- first intermediate in the aqueous oxidation of the Ge-Si bond of Ge(SiH3)(OH)2-SiH3 (a cluster model of SiGe) by H2O2 with HF, 3 further explicit waters, etchant at 1 mol/L, its parts already together, multistep oxidation; at this point: adduct: ωB97M-V/SMD//B3LYP-D4 Ge-Si Wiberg bond order (bond to the leaving group) 0.94, intrinsic atomic orbital charge on the central Ge 0.86 e, intrinsic atomic orbital charge on the leaving Si 0.42 e, Ge-F Wiberg bond order (new bond) 0.20
- transition state in the aqueous cleavage of the Ge-Si bond of Ge(SiH3)2F-SiH3 (a cluster model of SiGe) by HF2⁻, 3 further explicit waters, etchant at 1 mol/L, direct path with no adduct; at this point: Ge-F forms, Si-F forms, Ge-Si breaks and H transfer: ωB97M-V/SMD//B3LYP-D4 Ge-Si Wiberg bond order (bond to the leaving group) 0.21, intrinsic atomic orbital charge on the central Ge 0.82 e, intrinsic atomic orbital charge on the leaving Si -0.02 e, Ge-F Wiberg bond order (forming bond) 0.46
- second transition state in the aqueous oxidation of the Ge-Si bond of GeH(SiH3)F-SiH3 (a cluster model of SiGe) by HO2⁻, 3 further explicit waters, etchant at 1 mol/L, multistep oxidation; at this point: Si-O forms and Ge-O breaks: ωB97M-V/SMD//B3LYP-D4 (remark: the vibrations don't confirm a saddle) Ge-Si Wiberg bond order (bond to the leaving group) 0.96, intrinsic atomic orbital charge on the central Ge 0.53 e, intrinsic atomic orbital charge on the leaving Si 0.45 e
- the second transition state in the aqueous cleavage of the Ge-Si bond of Ge(SiH3)(OH)2-SiH3 (a cluster model of SiGe) by HF with HCl, 3 further explicit waters, etchant at 1 mol/L, its parts already together, associative path; at this point: Ge-Si breaks and H transfer: ωB97M-V/SMD//B3LYP-D4 Ge-Si Wiberg bond order (bond to the leaving group) 0.45, intrinsic atomic orbital charge on the central Ge 1.06 e, intrinsic atomic orbital charge on the leaving Si 0.56 e
- TS2 structure for aqueous-phase Ge–Si scission of Ge(SiH3)2F-SiH3 (a molecular model of SiGe) by the OH⁻ anion, 3 further explicit waters, etchant at 1 mol/L, associative path; at this point: Ge-Si breaks: ωB97M-V/SMD//B3LYP-D4 Ge-Si Wiberg bond order (bond to the leaving group) 0.29, intrinsic atomic orbital charge on the central Ge 0.82 e, intrinsic atomic orbital charge on the leaving Si -0.17 e
- first transition state in the aqueous cleavage of the Ge-Si bond of GeH-Si at a corner of a ten-atom cage cut from silicon and capped with H, as on a (111) face, with Si elsewhere (a cluster model of SiGe) by water, 3 further explicit waters, in pure water, direct path with no adduct; at this point: Ge-O forms and Ge-Si breaks: ωB97M-V/SMD//B3LYP-D4 Ge-Si Wiberg bond order (bond to the leaving group) 0.35, intrinsic atomic orbital charge on the central Ge 0.37 e, intrinsic atomic orbital charge on the leaving Si -0.20 e, Ge-O Wiberg bond order (forming bond) 0.48
- first intermediate in the aqueous cleavage of the Ge-Si bond of Ge(OSiH3)2(SiH3)-SiH3 (a cluster model of SiGe under its native oxide) by OH⁻, 3 further explicit waters, etchant at 1 mol/L, associative path; at this point: adduct: ωB97M-V/SMD//B3LYP-D4 Ge-Si Wiberg bond order (bond to the leaving group) 0.93, intrinsic atomic orbital charge on the central Ge 0.84 e, intrinsic atomic orbital charge on the leaving Si 0.41 e
- third transition state in the aqueous oxidation of the Ge-Si bond of Ge(SiH3)(OH)2-SiH3 (a cluster model of SiGe) by H2O2, 6 further explicit waters, etchant at 1 mol/L, multistep oxidation; at this point: Ge-O forms, O-O breaks and 2 H transfers: ωB97M-V/SMD//B3LYP-D4 Ge-Si Wiberg bond order (bond to the leaving group) 0.21, intrinsic atomic orbital charge on the central Ge 0.54 e, intrinsic atomic orbital charge on the leaving Si 0.90 e, Ge-O Wiberg bond order (forming bond) 0.15
- first transition state in the aqueous oxidation of the Ge-Si bond of Ge(SiH3)(OH)2-SiH3 (a cluster model of SiGe) by H2O2 with H3O⁺, 3 further explicit waters, etchant at 1 mol/L, its parts already together, multistep oxidation; at this point: Si-O forms and 2 H transfers: ωB97M-V/SMD//B3LYP-D4 Ge-Si Wiberg bond order (bond to the leaving group) 0.87, intrinsic atomic orbital charge on the central Ge 0.75 e, intrinsic atomic orbital charge on the leaving Si 0.62 e
- first transition state in the aqueous oxidation of the Ge-Si bond of GeH2(SiH3)-SiH3 (a cluster model of SiGe) by HO2⁻, 3 further explicit waters, etchant at 1 mol/L, multistep oxidation; at this point: Si-O forms: ωB97M-V/SMD//B3LYP-D4 Ge-Si Wiberg bond order (bond to the leaving group) 0.99, intrinsic atomic orbital charge on the central Ge 0.05 e, intrinsic atomic orbital charge on the leaving Si 0.47 e
- intermediate in the aqueous oxidation of the Ge-Si bond of GeH(SiH3)F-SiH3 (a cluster model of SiGe) by peracetic acid, 3 further explicit waters, etchant at 1 mol/L, multistep oxidation; at this point: with the bond whole: ωB97M-V/SMD//B3LYP-D4 Ge-Si Wiberg bond order (bond to the leaving group) 0.87, intrinsic atomic orbital charge on the central Ge 0.44 e, intrinsic atomic orbital charge on the leaving Si 0.61 e
- first TS on the Ge–Si cleavage pathway for F⁻ attack on the SiGe model cluster Ge(SiH3)(OH)2-SiH3 in aqueous solution, 4 further explicit waters, etchant at 1 mol/L, associative path; at this point: Ge-F forms: ωB97M-V/SMD//B3LYP-D4 Ge-Si Wiberg bond order (bond to the leaving group) 0.96, intrinsic atomic orbital charge on the central Ge 0.86 e, intrinsic atomic orbital charge on the leaving Si 0.44 e, Ge-F Wiberg bond order (forming bond) 0.11
- first transition state in the aqueous oxidation of the Ge-Si bond of GeH(GeH3)2-SiH3 (a cluster model of SiGe) by H2O2, 3 further explicit waters, etchant at 1 mol/L, multistep oxidation; at this point: Si-O forms and 2 H transfers: ωB97M-V/SMD//B3LYP-D4 Ge-Si Wiberg bond order (bond to the leaving group) 0.91, intrinsic atomic orbital charge on the central Ge -0.06 e, intrinsic atomic orbital charge on the leaving Si 0.56 e
- first intermediate in the aqueous cleavage of the Ge-Si bond of Ge(SiH3)(OH)2-SiH3 (a cluster model of SiGe) by F⁻, 2 further explicit waters, etchant at 1 mol/L, associative path; at this point: adduct: ωB97M-V/SMD//B3LYP-D4 Ge-Si Wiberg bond order (bond to the leaving group) 0.94, intrinsic atomic orbital charge on the central Ge 0.88 e, intrinsic atomic orbital charge on the leaving Si 0.41 e, Ge-F Wiberg bond order (new bond) 0.20
- the first intermediate in the aqueous cleavage of the Ge-Si bond of Ge(SiH3)(OH)2-SiH3 (a cluster model of SiGe) by NH2O⁻, 3 further explicit waters, etchant at 1 mol/L, associative path; at this point: adduct: ωB97M-V/SMD//B3LYP-D4 Ge-Si Wiberg bond order (bond to the leaving group) 0.93, intrinsic atomic orbital charge on the central Ge 0.86 e, intrinsic atomic orbital charge on the leaving Si 0.38 e
- first transition state in the aqueous oxidation of the Ge-Si bond of GeH2(SiH3)-SiH3 (a cluster model of SiGe) by H2O2, 3 further explicit waters, etchant at 1 mol/L, multistep oxidation; at this point: Si-O forms and 2 H transfers: ωB97M-V/SMD//B3LYP-D4 Ge-Si Wiberg bond order (bond to the leaving group) 0.92, intrinsic atomic orbital charge on the central Ge 0.01 e, intrinsic atomic orbital charge on the leaving Si 0.54 e
- TS2 structure for aqueous-phase Ge–Si scission of Ge(SiH3)(OH)2-SiH3 (a molecular model of SiGe) by the HF2⁻ anion, 2 further explicit waters, etchant at 1 mol/L, associative path; at this point: Ge-Si breaks and 2 H transfers: ωB97M-V/SMD//B3LYP-D4 Ge-Si Wiberg bond order (bond to the leaving group) 0.12, intrinsic atomic orbital charge on the central Ge 1.32 e, intrinsic atomic orbital charge on the leaving Si -0.27 e
- the intermediate in the aqueous cleavage of the Ge-Si bond of Ge(OH)2F-SiH3 (a cluster model of SiGe) by HF, 3 further explicit waters, etchant at 1 mol/L, associative path; at this point: adduct: ωB97M-V/SMD//B3LYP-D4 Ge-Si Wiberg bond order (bond to the leaving group) 0.91, intrinsic atomic orbital charge on the central Ge 1.38 e, intrinsic atomic orbital charge on the leaving Si 0.42 e
- second transition state in the aqueous oxidation of the Ge-Si bond of Ge(OH)3-SiH3 (a cluster model of SiGe) by H2O2, 3 further explicit waters, etchant at 1 mol/L, multistep oxidation; at this point: Ge-Si breaks and H transfer: ωB97M-V/SMD//B3LYP-D4 Ge-Si Wiberg bond order (bond to the leaving group) 0.62, intrinsic atomic orbital charge on the central Ge 1.11 e, intrinsic atomic orbital charge on the leaving Si 0.69 e
- intermediate in the aqueous cleavage of the Ge-Si bond of Ge(SiH3)(OH)2-SiH3 (a cluster model of SiGe) by HO2⁻ (keeping its O-O bond), 3 further explicit waters, etchant at 1 mol/L, associative path; at this point: adduct: ωB97M-V/SMD//B3LYP-D4 Ge-Si Wiberg bond order (bond to the leaving group) 0.92, intrinsic atomic orbital charge on the central Ge 0.86 e, intrinsic atomic orbital charge on the leaving Si 0.40 e
- first transition state in the aqueous oxidation of the Ge-Si bond of Ge(SiH3)2(OH)-SiH3 (a cluster model of SiGe) by HO2⁻, 3 further explicit waters, etchant at 1 mol/L, multistep oxidation; at this point: Si-O forms: ωB97M-V/SMD//B3LYP-D4 Ge-Si Wiberg bond order (bond to the leaving group) 0.96, intrinsic atomic orbital charge on the central Ge 0.32 e, intrinsic atomic orbital charge on the leaving Si 0.43 e
- first transition state for hydrolysis of the Ge-Si bond of the SiGe cluster model Ge(SiH3)F2-SiH3 in aqueous solution, 3 further explicit waters, in pure water, direct path with no adduct; at this point: Ge-O forms, Ge-Si breaks and H transfer: ωB97M-V/SMD//B3LYP-D4 Ge-Si Wiberg bond order (bond to the leaving group) 0.07, intrinsic atomic orbital charge on the central Ge 1.40 e, intrinsic atomic orbital charge on the leaving Si -0.25 e, Ge-O Wiberg bond order (forming bond) 0.77
- third transition state in the aqueous oxidation of the Ge-Si bond of Ge(GeH3)2(OH)-SiH3 (a cluster model of SiGe) by HO2⁻, 3 further explicit waters, etchant at 1 mol/L, multistep oxidation; at this point: Ge-O forms and O-O breaks: ωB97M-V/SMD//B3LYP-D4 Ge-Si Wiberg bond order (bond to the leaving group) 0.38, intrinsic atomic orbital charge on the central Ge 0.22 e, intrinsic atomic orbital charge on the leaving Si 0.85 e, Ge-O Wiberg bond order (forming bond) 0.09
- first transition state in the aqueous cleavage of the Ge-Si bond of Ge(SiH3)(OH)2-SiH3 (a cluster model of SiGe) by water (helped by ethylenediamine), 3 further explicit waters, etchant at 1 mol/L, associative path; at this point: Ge-O forms and H transfer: ωB97M-V/SMD//B3LYP-D4 Ge-Si Wiberg bond order (bond to the leaving group) 0.94, intrinsic atomic orbital charge on the central Ge 0.85 e, intrinsic atomic orbital charge on the leaving Si 0.40 e, Ge-O Wiberg bond order (forming bond) 0.24